First-principles data

Pb$_4$SO$_3$ in Pm was studied in r²SCAN (remark: doubtful: it includes the strain energy of another functional's geometry), where its energy of mixing from PbO and PbS in the Pbcm structure equals 154.7 meV/atom.